Calculated properties

With r2SCAN, we obtain for Sr3Cu2Fe2O5Se2 (space group I4/mmm) a V_zz(Cu) of -0.45 ×10²¹ V/m², a (V_xx − V_yy)/V_zz at the Cu site of 0.01, an unsigned quadrupole coupling constant (QCC) of Cu of 2.38 MHz, a Cu NQR frequency ν_NQR (highest line) of 1.19 MHz, a V_zz(Fe) of 5.00 ×10²¹ V/m² and a (V_xx − V_yy)/V_zz at the Fe site of 0.00. With r2SCAN, we obtain for LaAgOS (space group P4bm) a V_zz(Ag) of 9.59 ×10²¹ V/m², a (V_xx − V_yy)/V_zz at the Ag site of 0.68, a V_zz(O) of 0.59 ×10²¹ V/m², a (V_xx − V_yy)/V_zz at the O site of 0.17, an unsigned quadrupole coupling constant (QCC) of O of 0.368 MHz and an O NQR frequency ν_NQR (highest line) of 0.110 MHz.